1. MoMgN2 (space group P-6m2), temperature: 300: Boltzmann equation in r2SCAN BTE-calculated mean phonon thermal conductivity κph at 300 K using the r²SCAN functional 51.65 W/mK, lowest principal lattice thermal conductivity at 300 K from the phonon Boltzmann equation with r2SCAN force constants 23.29 W/mK, max-to-min anisotropy ratio of the phonon thermal conductivity at 300 K from r²SCAN BTE calculations 2.83, average frequency-normalised phonon linewidth at 300 K (Boltzmann transport, r2SCAN) 0.44 %, wave-like tunneling fraction of the lattice thermal conductivity at 300 K from the Boltzmann transport equation with r2SCAN 0.62 %